DFT results

compound  space group  system  theory  remark  result
PtAl7  P2/m  -  WC  -  electronic DOS in a window of about ±0.2 eV centered on the Fermi energy 0.368 states/eV per atom
TaCoRh  C2/m  (001) biaxial strain, ε_∥ = -1.5%, ε_⊥ = 0  PBEsol  -  electronic DOS in a window of about ±0.2 eV centered on the Fermi energy 0.736 states/eV per atom; strain energy E_s 12.35 meV atom⁻¹; average in-plane stress (tensile positive) -10.14 GPa
MoW2  Cmme  at the lattice parameters of TaW2  rMS-RPBEl  -  electronic DOS in a window of about ±0.2 eV centered on the Fermi energy 0.518 states/eV per atom
AgSn  Amm2  -  MS-PBEl  -  electronic DOS in a window of about ±0.2 eV centered on the Fermi energy 0.324 states/eV per atom
Zn3Cu  P6_3/mmc  -  HSEsol+SOC  -  electronic DOS in a window of about ±0.2 eV centered on the Fermi energy 0.155 states/eV per atom
Sn2PbSi  P-6m2  -  LDA  -  electronic DOS in a window of about ±0.2 eV centered on the Fermi energy 0.164 states/eV per atom; modulus of rigidity (Hill average) 25.39 GPa; E_VRH 65.07 GPa; C11 83.30 GPa; C12 37.50 GPa; C13 25.08 GPa
Mg2CoZn2Cd  C2/m  -  r²SCAN+rVV10  -  electronic DOS in a window of about ±0.2 eV centered on the Fermi energy 0.325 states/eV per atom; spin polarisation near the Fermi level -36.59 %; maximum site-projected spin moment 1.554 μB
Au7Co  Fm-3m  -  PBEsol  not the ground state  electronic DOS in a window of about ±0.2 eV centered on the Fermi energy 0.822 states/eV per atom; spin polarisation near the Fermi level -57.40 %; maximum site-projected spin moment 1.818 μB